Calculated properties

SnTiO4 (P2/c, no. 13) by hybrid DFT (HSE06) → calculated minimum direct energy gap 4.65 eV, calculated density 5.84 g cm⁻³, ΔE vs. competing phases 32 meV/atom
IrBa6O2 (C2/m, no. 12) by DFT (r2SCAN) (remark: the magnetic order is undecided) → total magnetic moment per atom 0.06 μ_B/atom
Al2Ta (Pnma, no. 62) by DFT (r2SCAN) → average vacancy-set energy 1.57 eV
RhNi3Ge4(10-2) slab (P21/m, no. 11), spin polarization neglected by RPBE → E_vac − EF 4.62 eV
Mg7PdMo16O32 (I-42m) by r2SCAN+U → shear modulus μ 40 GPa, E 112 GPa
CdAg4Pm(311) slab (F-43m, no. 216) by DFT (r2SCAN) → surface energy γ 1.07 J/m2
Zr5N6 (C2/m, no. 12) by DFT (r2SCAN) → energy of hydrogen adsorption with the regularized-restored SCAN (r²SCAN) functional -0.186 eV
Ag3NaO2 (Ibam, no. 72) by hybrid DFT (HSE06) → calculated electronic band gap 1.78 eV
TaNi2 (I4/mmm) by DFT (r2SCAN) → formation energy from the elements -0.32 eV/atom
Ho8Cr7O32S (I222, no. 23) by r2SCAN+U → mean atomic volume 12.9 Å^3/atom
InEu3O(210) slab (Pm-3m, no. 221) by r2SCAN+rVV10 → E_vac − EF 2.74 eV
Nb4O5 (P42/nmc, no. 137) by r2SCAN+rVV10 → bulk modulus B0 252 GPa
Pt3NiO6 (Cmmm, no. 65) by r2SCAN+U → formation energy from the elements -0.82 eV/atom
Hf3N (R-3c, no. 167), point defect C(i) by DFT (r2SCAN) → interstitial carbon binding energy 1.55 eV, relaxation volume Ω_rel of an interstitial carbon atom 3.2 Å3, change in total magnetic moment of the cell on adding one C atom 0.00 μB
ZnMg11Sc (C2/m, no. 12) by DFT (r2SCAN) → mean atomic volume 22.1 Å^3/atom
Zr4GeN2 (Cmcm, no. 63) by DFT (r2SCAN) → mean atomic volume 15.6 Å^3/atom
InGeSe3 (P-31m, no. 162), point defect Mg(i) by the study of a defect (r2SCAN+rVV10, against HSE06's band edges) → formation energy of the defect with the Fermi level at mid-gap, under growth conditions that favour it 0.15 eV, ΔEf of the interstitial (EF at mid-gap, μ of the pure element) -2.22 eV
HgMgTe2 (R3m, no. 160), point defect V(Mg)^0 by r2SCAN+rVV10 → net moment change per monovacancy (ΔM_vac) 0.00 μB
Al2AuTh(131) slab (Cmcm, no. 63) by DFT (r2SCAN) → surface energy γ 1.37 J/m2
Cu5Ni4 (I4/mmm, no. 139) by DFT (PBEsol) → formation energy from the elements 0.02 eV/atom
MoZrC2 (R-3m, no. 166) by DFT (r2SCAN) → mean surface energy of the equilibrium morphology 1.12 J/m2, percentage of total facet area from the dominant form in the equilibrium morphology 100 %, flatness of the crystal's equilibrium form 1, elongation ratio of the Wulff shape 1, sphericity (Wulff construction) 0.81, nanoparticle formation energy (size 5 nm) -0.303 eV/atom
K2HgO2 (I4/mmm) by r2SCAN+rVV10 → bulk modulus B0 37 GPa
HgAg2SiSe3S (Cm, no. 8) by hybrid DFT (HSE06) → total magnetic moment per atom 0.00 μ_B/atom
CuMgVO4 (Cmcm) by the study of doping limits (r2SCAN, against HSE06's band edges) → n-type doping limit below the CBM 1.436 eV, p-type doping limit above the VBM 0.16 eV